Calculated properties

[PBEsol+DMFT] NbNiAs (Pnma, No. 62), (001) face, film thickness 7.2 Å: maximum PM-phase persistent d-shell moment = 0.181 Bohr magnetons, maximum short-time (τ = 0) d-shell moment = 1.741 Bohr magnetons, mass enhancement m*/m = 1.243
[PBEsol+DMFT] LaCo₂Ga₅ (Immm, No. 71): maximum PM-phase persistent d-shell moment = 0.147 Bohr magnetons, maximum short-time (τ = 0) d-shell moment = 1.371 Bohr magnetons, mass enhancement m*/m = 1.248
[PBEsol+DMFT] SrRu2O6 (P-31m), Cl substituting for O, 1 in 18: maximum PM-phase persistent d-shell moment = 2.151 Bohr magnetons, maximum short-time (τ = 0) d-shell moment = 2.523 Bohr magnetons
[PBEsol+DMFT] AgCrTe₂ (R-3m, No. 166), (11-20) face, film thickness 7.9 Å: maximum PM-phase persistent d-shell moment = 3.843 Bohr magnetons, maximum short-time (τ = 0) d-shell moment = 3.999 Bohr magnetons